formula; symmetry; system; functional; remark; quadrupole coupling constant e²qQ/h of ⁷⁵As [MHz]; Voronoi atomic spin population ρ [electrons]
zinc-blende GaAs; F-43m; Ga on As's site, charge +1, spin 3/2, about Td symmetry, nucleus: As with 4 Ga at 2.45 Å, 6.95 Å from the atom with the most spin, mean of 12 alike; r²SCAN on HSE06 geometries; the ground state is unsure; 3.84; 0.004